First-principles data

When the Si-terminated fluorite NiSi2(111)/F/Si-terminated fluorite NiSi2(111) junction with 8 F atoms/nm² (written from bottom to top, close-packed rows parallel, upper lead a twin of the lower) is calculated with r²SCAN (remark: an idealized interface; a lower structure may exist), the electrons lost per unit area by the F (Bader analysis, negative if gained) is -7.1 e/nm². When the NiSi(010)/F/NiSi(010) sandwich (MnP-type NiSi, 3.5 F atoms per nm²) (layers listed bottom to top, close-packed directions aligned) is calculated with r²SCAN (remark: an idealized interface), the electrons lost per unit area by the F (Bader analysis, negative if gained) is -3.3 e/nm².